At the r2SCAN-D4//PBE0-D3(BJ) level, the gas-phase reaction SiH3(NiPr2) + NH3 → SiH2(NH2)(NiPr2) + H2 shows a reaction enthalpy at 298 K of -54.8 kJ/mol.
At the r2SCAN+rVV10 level, wurtzite GaN with Nd on 16.7% of the cation sites (stress-free, one quasi-random Ga40Nd8N48 cell) (remark: this method missed its lab check) shows an optical permittivity perpendicular to c of 6.09 and an optical permittivity along c of 6.16.
At the r²SCAN level, amorphous Al2O3 with one added Ge atom (charge +3, mean over cells' lowest sites) (remark: this method missed its lab check; a learned potential made the glass) shows a distance from Ge to its nearest atom of 1.85 Å.
At the DD-PBE0 level, a substitutional nitrogen impurity (N_O) in amorphous InGaZnO4 (at an O site originally bonded to Ga at 2.02 Å, In at 2.11 Å, In at 2.16 Å, In at 2.29 Å, Fermi level at the conduction band minimum, against ½N2 and ½O2) (remark: a learned potential made the glass; not checked against measurements, and a related check on crystals missed; one site in one model) shows a formation energy (charge -1) of 3.59 eV.
According to RPBE, the jump of one host Si atom into a neighboring Si vacancy in TiSi2 (Cmcm) (3.13 Å jump with fractional vector 0.5, -0.19, 0, from the 4c Si site whose nearest neighbor is Si at 2.38 Å to the 4c Si site whose nearest neighbor is Si at 2.51 Å) (remark: not checked against measurements) has an energy barrier of 1.36 eV and an energy barrier of the reverse jump of 1.62 eV.
At the r2SCAN+rVV10 level, polar orthorhombic (Pca21) ZrO2 with Ge on 6.25% of the cation sites ((111) film at 0% biaxial strain, one quasi-random Zr30Ge2O64 cell, uniform polarization reversal with oxygen crossing the cation planes, through Pbcm) shows a mean travel of the anions relative to the cations of 0.798 Å and an effective charge of an anion over its travel of -2.03 e.
According to ωB97X-D3(BJ), the pre-reactive complex in the gas-phase insertion reaction of InCl3 with SiF2 to give In(SiClF2)Cl2 (singlet) has an entropy at 298 K and 1 bar relative to the separated reactants of -146.6 J/(mol K), a In-F distance (additional bond between the two reactants) of 2.22 Å, a In-F Mayer bond order (additional bond between the two reactants) of 0.25 and a total Hirshfeld charge on the first reactant's atoms of 0.04 e.
According to B2GP-PLYP-D3(BJ)//ωB97X-D3(BJ), the gas-phase ion-pair formation e⁻ + SnMe3(OSiH3) → SnMe3⁺ + SiH3O⁻ + e⁻ (remark: not checked against measurements) has a thermochemical threshold energy at 0 K of 7.55 eV.
According to r2SCAN on r2SCAN+rVV10 geometries, the adsorbed product of the step O-AlEt2* + NH3 → O-AlEt(NH2)* + C2H6 (earlier: AlEt3 monomer binds at O-H and loses Et as C2H6) on α-cristobalite SiO2 (101) with silanol number α_OH = 4.9 nm⁻² (single silanols) (coverage 0.61 per nm²) (remark: the product may have lower forms) has a shift of the vacuum level by the adsorbate (relative to the adsorbate-free surface) of -0.18 eV.
At the HSE06 ΔSCF on r2SCAN+rVV10 geometries level, a surface Al atom (bonded to 3 F and 3 O; 1.6 Å below the surface's top heavy atom; one of 10 alike) of fluorinated α-Al2O3(1-102), with 8.2 terminal F and 8.2 bridging F per nm² (remark: its lab check passed, but had no case like this; the surface is metastable, as it has a lower form; its calibration, in a metal, may not carry over) shows a core-level Al 2p3/2 binding energy (from the vacuum level, calibrated to one measured line) of 84.60 eV.
At the DD-r2SCAN level, a nearest-neighbor B_C–B_C pair in C (carbon) (Fd-3m) (in its lowest form at each charge) shows a relaxation volume (charge -1, Fermi level at the valence band top) of 3.9 Å³, a relaxation volume (charge -1, Fermi level at the conduction band bottom) of 3.0 Å³, a slope of the formation energy with tensile biaxial strain in the (001) plane (charge -1, Fermi level at the valence band top) of -203 meV/%, a slope of the formation energy with tensile strain under uniaxial stress along [110] (charge -1, Fermi level at the valence band top, minimum over orientations) of -122 meV/% and a slope of the formation energy with tensile strain under uniaxial stress along [110] (charge -1, Fermi level at the valence band top, maximum over orientations) of -79 meV/%.
At the scalar-relativistic r2SCAN level, an isolated neutral H–Ne atom pair (lowest electronic state found, positive if the Ne end is positive) shows a dipole moment (0.6 Å apart) of 2.32 D, a dipole moment (0.7 Å apart) of 2.52 D, a dipole moment (0.8 Å apart) of 2.63 D, a dipole moment (0.9 Å apart) of 2.51 D, a dipole moment (1 Å apart) of 2.19 D and a dipole moment (1.1 Å apart) of 1.81 D.
According to r2SCAN+rVV10, a free-standing (001) film of 6 cation layers cut from polar orthorhombic (Pca21) HfO2 (polar axis c, with 2 × (OH⁻ added on the positive face and H⁺ added on the negative face) per 26 Å² cell, faces named by its polarization as cut) (remark: not checked against measurements) has an energy of the crystal that it was cut from relative to the bulk monoclinic (P21/c) phase of 44.8 meV per cation.
According to r²SCAN, N on O's site in amorphous In-Ga-Zn oxide (In:Ga:Zn = 2:1:3) (at an O site originally bonded to Zn at 1.94 Å, Zn at 1.97 Å, In at 2.12 Å, In at 2.27 Å, Fermi level at the conduction band minimum, against ½N2 and ½O2) (remark: a learned potential made the glass; not checked against measurements, and a related check on crystals missed; a single hole may be bound too weakly; one site in one model) has a formation energy (charge 0) of 4.72 eV.
According to r2SCAN+rVV10, the reaction Al(NH3)* + 3 F* → Al vacancy + AlF3(NH3)(g) at a top Al atom (originally bonded to 4 F and 2 O) on amorphous AlOF (a-AlOF) (in a rebuilt form of the surface, 1.39 nm² cell) (remark: not checked against measurements; a state may be metastable; one site of one small amorphous model) has a desorption energy of the etch product of 5.01 eV.
At the unimolecular rate theory on ωB97M-V//PBE0-D3(BJ) level, gaseous MoHCp(CO)3 (10 Pa in 100 Pa of N2) (remark: this method missed its lab check on main-group rates; a ground state's spin is unsure) shows a log10 of an upper bound on the total one-step unimolecular decomposition rate in s⁻¹ (100 °C) of -10.3, a log10 of an upper bound on the total one-step unimolecular decomposition rate in s⁻¹ (200 °C) of -4.3, a log10 of an upper bound on the total one-step unimolecular decomposition rate in s⁻¹ (300 °C) of -0.5, a log10 of an upper bound on the total one-step unimolecular decomposition rate in s⁻¹ (400 °C) of 2.2 and a temperature at which an upper bound on the total one-step unimolecular decomposition rate reaches 0.01 s⁻¹ of 255 °C.